[r2SCAN+D3(BJ)] Sn4SSe7 (Cm, #8) (remark: doubtful): CBM effective mass = 0.34 m_0
[MS-PBEl] Cs2Cd2SnTe4 (C2/m, #12) (remark: doubtful): CBM effective mass = 0.33 m_0
[optPBE-vdW] Pb5SSe2Te2 (C2/m, #12) (remark: doubtful): CBM effective mass = 0.16 m_0
[HISS] BaSrSbCl (R3m, #160) (remark: doubtful): CBM effective mass = 0.44 m_0
[r2SCAN+D3(BJ)] In2S2Se (R-3m, #166), 2D sheet, 2-layer slab (remark: doubtful: the cells may differ in a second way, such as a distortion that only some of them made, so their differences needn't come from the stated change): CBM effective mass = 0.28 m_0
[DFT-r2SCAN] NaSrAs (F-43m): CBM effective mass = 0.20 m_0
[BEEF-vdW] RaAs2O6 (P-31m): CBM effective mass = 0.42 m_0
[DFT-r2SCAN] SnBi2PbO6 (R3, #146): CBM effective mass = 1.52 m_0
[rev-vdW-DF2] Sn4PtS10 (C2/m), sheet, 1 layer (remark: doubtful): CBM effective mass = 0.52 m_0
[TM] NaRhSe2 (R-3m, #166): CBM effective mass = 0.29 m_0
[DFT-PBEsol] LaBiO2Te (I4mm): CBM effective mass = 0.17 m_0
[r2SCAN+D4] In3GaSe3S (Pmc2_1, #26): CBM effective mass = 0.14 m_0
[LAK] In3AlSbAs3 (Amm2, #38): CBM effective mass = 0.06 m_0
[r2SCAN+D3(BJ)] In2TeSe (P-3m1, #164): CBM effective mass = 0.10 m_0
[TASK] Zn3CdSSe2Te (Pm, #6): CBM effective mass = 0.19 m_0
[DFT-r2SCAN] Sr3Ca3Ga4P8 (C2, #5): CBM effective mass = 0.43 m_0